{"compound": "BaLu2O4", "space_group": "Cmcm", "method": "PBEsol", "lowest optical phonon at the zone centre (negative if imaginary) [cm⁻¹]": 45.91}
{"compound": "Cd2Si2Bi3Sb", "space_group": "C2", "method": "HSE06", "formation energy [eV/atom]": 0.15}
{"compound": "AlFeNiTi", "space_group": "F-43m", "method": "LDA", "density of states within about 0.2 eV of the Fermi level [states/eV per atom]": 0.850, "mean Fermi velocity [10⁵ m/s]": 2.682, "largest spin moment on one atom [μB]": 0.000}
{"compound": "CaGa2O4", "space_group": "P21/m", "method": "PBEsol", "formation energy [eV/atom]": -2.28}
{"compound": "Ge3Si", "space_group": "P-4m2", "system": "at 2 GPa", "method": "PBEsol", "volume [Å³/atom]": 21.4}
{"compound": "Be2SnTe5Zn2", "space_group": "Imm2", "method": "PBEsol", "formation energy [eV/atom]": -0.25}
{"compound": "Cd3HgSb4As4", "space_group": "R3m", "system": "+3% biaxial strain in the (0001) plane", "method": "r2SCAN", "lowest optical phonon at the zone centre (negative if imaginary) [cm⁻¹]": 34.43}
{"compound": "AgPd2Sn", "space_group": "P4/mmm", "system": "on the lattice of Au2AgSn", "method": "WC", "remark": "doubtful", "mean Fermi velocity [10⁵ m/s]": 6.770}
{"compound": "CuO", "space_group": "P42/mmc", "system": "+4.5% biaxial strain in the (100) plane, other dimensions held", "method": "vdW-DF-cx", "density of states within about 0.2 eV of the Fermi level [states/eV per atom]": 0.573, "mean Fermi velocity [10⁵ m/s]": 2.843, "energy relative to the unstrained cell [meV/atom]": 50.98, "mean in-plane stress, positive in tension [GPa]": 15.10}
{"compound": "HfW2TiO8", "space_group": "Cmmm", "system": "on the lattice of HfZr2TiO8", "method": "r2SCAN", "mean distance to the nearest neighbour [Å]": 2.030, "mean distance from the W site to its 6 nearest neighbours [Å]": 2.070}
{"compound": "Ge2TaTiV2", "space_group": "P4mm", "method": "r2SCAN", "volume [Å³/atom]": 15.0}
{"compound": "NVW", "space_group": "P2/m", "method": "PET-OMAD-S (machine-learned potential)", "shear modulus (Hill average) [GPa]": 110.1, "Young's modulus (Hill average) [GPa]": 291.6, "Poisson's ratio (Hill average)": 0.324, "longitudinal speed of sound in a polycrystal [km/s]": 5.818, "transverse speed of sound in a polycrystal [km/s]": 2.970, "elastic Debye temperature [K]": 445.0}